Computed values

Ga5AlP6 (space group C222)
functional: PET-OMat-S (machine-learned potential)
volume: 20.9 Å³/atom